Calculated properties

Formula; Space group; Method; Result
PtSe; P42/mmc; r²SCAN; "average on-site harmonic force constant for platinum 218 N/m; average on-site harmonic force constant for selenium 241 N/m"
NiV(PO4)2; P21/m; r2SCAN+U; "average on-site harmonic force constant for nickel 191 N/m; average on-site harmonic force constant for vanadium 403 N/m; average on-site harmonic force constant for phosphorus 966 N/m; average on-site harmonic force constant for oxygen 352 N/m"
Ba2WO3F4; Cc; r²SCAN; "average on-site harmonic force constant for barium 93 N/m; average on-site harmonic force constant for tungsten 862 N/m; average on-site harmonic force constant for oxygen 288 N/m; average on-site harmonic force constant for fluorine 76 N/m"
BaZn2Al2; I4/mmm; r²SCAN; "average on-site harmonic force constant for barium 79 N/m; average on-site harmonic force constant for zinc 66 N/m; average on-site harmonic force constant for aluminum 67 N/m"
epsilon-NiIn; -; r²SCAN; "average on-site harmonic force constant for nickel 125 N/m; average on-site harmonic force constant for indium 122 N/m"
SrCa2Bi2; P-3m1; r2SCAN+rVV10; "average on-site harmonic force constant for strontium 45 N/m; average on-site harmonic force constant for calcium 65 N/m; average on-site harmonic force constant for bismuth 71 N/m"
Ni5Ge3; C2/c; r²SCAN; "average on-site harmonic force constant for nickel 134 N/m; average on-site harmonic force constant for germanium 153 N/m"
Rb2Al2Sb2O7; P-3m1; r²SCAN; "average on-site harmonic force constant for rubidium 40 N/m; average on-site harmonic force constant for aluminum 455 N/m; average on-site harmonic force constant for antimony 391 N/m; average on-site harmonic force constant for oxygen 250 N/m"
pyrite-type GeN2; -; r²SCAN; "average on-site harmonic force constant for germanium 359 N/m; average on-site harmonic force constant for nitrogen 398 N/m"
AgZnF5; P-1; r²SCAN; "average on-site harmonic force constant for silver 452 N/m; average on-site harmonic force constant for zinc 184 N/m; average on-site harmonic force constant for fluorine 119 N/m"
SrMg3Si2; C2/m; r²SCAN; "average on-site harmonic force constant for strontium 54 N/m; average on-site harmonic force constant for magnesium 73 N/m; average on-site harmonic force constant for silicon 88 N/m"
CeHf7O16; P-1; r²SCAN; "average on-site harmonic force constant for cerium 347 N/m; average on-site harmonic force constant for hafnium 360 N/m; average on-site harmonic force constant for oxygen 216 N/m"
Sc3GaO; Pm-3m; r²SCAN; "average on-site harmonic force constant for scandium 142 N/m; average on-site harmonic force constant for gallium 81 N/m; average on-site harmonic force constant for oxygen 185 N/m"
Fe3Al2Si3O12; Cc; r2SCAN+U; "average on-site harmonic force constant for iron 118 N/m; average on-site harmonic force constant for aluminum 324 N/m; average on-site harmonic force constant for silicon 721 N/m; average on-site harmonic force constant for oxygen 311 N/m"
MnCu7; Fm-3m; r²SCAN; "average on-site harmonic force constant for manganese 151 N/m; average on-site harmonic force constant for copper 108 N/m"
C7H7ClCoN2O4; C2/c; r2SCAN+rVV10; "average on-site harmonic force constant for cobalt 154 N/m; average on-site harmonic force constant for carbon 852 N/m; average on-site harmonic force constant for oxygen 432 N/m; average on-site harmonic force constant for nitrogen 856 N/m; average on-site harmonic force constant for hydrogen 230 N/m; average on-site harmonic force constant for chlorine 37 N/m"
NaNdSe2; R-3m; r2SCAN+rVV10; "average on-site harmonic force constant for sodium 28 N/m; average on-site harmonic force constant for neodymium 119 N/m; average on-site harmonic force constant for selenium 85 N/m"
Zn3Mo2O9; P21/m; r²SCAN; "average on-site harmonic force constant for zinc 158 N/m; average on-site harmonic force constant for molybdenum 976 N/m; average on-site harmonic force constant for oxygen 256 N/m"
Mg14ZnNiO16; Pmmm; r2SCAN+U; "average on-site harmonic force constant for magnesium 190 N/m; average on-site harmonic force constant for zinc 158 N/m; average on-site harmonic force constant for nickel 211 N/m; average on-site harmonic force constant for oxygen 196 N/m"
MoSi2-type Zr2Pd; I4/mmm; r²SCAN; "average on-site harmonic force constant for zirconium 144 N/m; average on-site harmonic force constant for palladium 49 N/m"
LiFeAs; P4/nmm; r²SCAN; "average on-site harmonic force constant for lithium 31 N/m; average on-site harmonic force constant for iron 143 N/m; average on-site harmonic force constant for arsenic 134 N/m"
K3PuO4(OH)2·2H2O; P21/c; r²SCAN; "average on-site harmonic force constant for potassium 43 N/m; average on-site harmonic force constant for plutonium 909 N/m; average on-site harmonic force constant for oxygen 301 N/m; average on-site harmonic force constant for hydrogen 245 N/m"
Sc2TeO6; P321; r²SCAN; "average on-site harmonic force constant for scandium 233 N/m; average on-site harmonic force constant for tellurium 768 N/m; average on-site harmonic force constant for oxygen 232 N/m"
LiSm2OsO6; P21/c; r²SCAN; "average on-site harmonic force constant for lithium 50 N/m; average on-site harmonic force constant for samarium 207 N/m; average on-site harmonic force constant for osmium 660 N/m; average on-site harmonic force constant for oxygen 195 N/m"
Ag2CrF5; Immm; r2SCAN+U; "average on-site harmonic force constant for silver 60 N/m; average on-site harmonic force constant for chromium 439 N/m; average on-site harmonic force constant for fluorine 116 N/m"
Sr2(O2)F2; C2/m; r²SCAN; "average on-site harmonic force constant for strontium 136 N/m; average on-site harmonic force constant for oxygen 184 N/m; average on-site harmonic force constant for fluorine 68 N/m"
Mg2CrV3O8; R-3; r2SCAN+U; "average on-site harmonic force constant for magnesium 198 N/m; average on-site harmonic force constant for chromium 352 N/m; average on-site harmonic force constant for vanadium 311 N/m; average on-site harmonic force constant for oxygen 226 N/m"
elpasolite Cs2KFeF6; -; r2SCAN+U; "average on-site harmonic force constant for cesium 34 N/m; average on-site harmonic force constant for potassium 62 N/m; average on-site harmonic force constant for iron 335 N/m; average on-site harmonic force constant for fluorine 87 N/m"
Ti3AlC2; P63/mmc; r²SCAN; "average on-site harmonic force constant for titanium 276 N/m; average on-site harmonic force constant for aluminum 85 N/m; average on-site harmonic force constant for carbon 266 N/m"
Ca3GeO; Pnma; r²SCAN; "average on-site harmonic force constant for calcium 95 N/m; average on-site harmonic force constant for germanium 66 N/m; average on-site harmonic force constant for oxygen 119 N/m"
WC-type NbN; -; r²SCAN; "average on-site harmonic force constant for niobium 448 N/m; average on-site harmonic force constant for nitrogen 234 N/m"
Au; -; r²SCAN; average on-site harmonic force constant for gold 89 N/m